Calculated properties

HSE06 hybrid DFT run on zinc-blende SiC, Ni_i, defect charge +1, spin magnetic moment 1 μB finished: d(Ni–C) for the nearest C atom among the neighbours of Ni and of its original site = 1.88 angstrom, Ni–C stretching force constant for the nearest C among the neighbors of Ni and of its initial site = 12.1 eV/Å², Ni–C distance for the 2nd to 3rd nearest C atoms among the neighbors of Ni and of its initial site = 1.95 angstrom, Ni–C stretching force constant for the 2nd to 3rd nearest C atoms among the neighbors of Ni and of its initial site = 10.4 eV/Å², interatomic distance between Ni and the 4th nearest of the carbon atoms neighboring it or its starting position = 2.06 angstrom, longitudinal spring constant between nickel and its 4th nearest carbon atom among the neighbors of its relaxed and initial positions = 6.8 eV/Å²